crystal, symmetry, system, functional, remark, result
tungsten sulfide (WS2), "P63/mmc, hexagonal", "diffusion of interstitial titanium, bulk 2H, 2+ charge state, unpaired electrons: 2", HSE06, "r2SCAN's barrier changed by -0.15 eV from the smaller supercell to the larger, so it may not be converged in the cell's size", E_mig within the (0 0 1) plane 0.99 eV
BN, "F-43m, cubic", "diffusion of interstitial nickel, zinc-blende, 2+ charge state, unpaired electrons: 2", r²SCAN, -, ΔE_m for 3D migration 1.27 eV
tungsten selenide (WSe2), "P63/mmc, hexagonal", "diffusion of interstitial germanium, bulk 2H, neutral charge state, unpaired electrons: 2", HSE06, "r2SCAN's barrier changed by -0.14 eV from the smaller supercell to the larger, so it may not be converged in the cell's size; If the spin changes on the way, to 0 unpaired electrons, the barrier in r2SCAN could be as low as 0.63 eV; If the spin changes on the way, to 0 unpaired electrons, the barrier in HSE06 could be as low as 0.56 eV", E_mig within the (0 0 1) plane 0.74 eV
M-fergusonite LuNbO4, -, "lutetium vacancy (v_Lu) diffusion, ion charge: 3, path: the easiest", r2SCAN on a learned potential's paths, -, migration energy barrier 3.31 eV
MgO, Fm-3m, "Ge migration by the interstitial mechanism, rock-salt, charge 0", HSE06, -, E_mig within the (1 1 1) plane 0.34 eV
SiC, -, "diffusion of interstitial lithium, 3C, 1+ charge state", RPA+ on r2SCAN's orbitals, this method missed its lab check, ΔE_m for three-dimensional migration 2.03 eV
AlAs, -, "O migration by the interstitial mechanism, zinc-blende, charge -2", RPA+ on r2SCAN's orbitals, -, ΔE_m for three-dimensional migration 2.47 eV
gallium antimonide (GaSb), "F-43m, cubic", "diffusion of interstitial potassium, zinc-blende, 1+ charge state", r²SCAN, -, ΔE_m for 3D migration 1.47 eV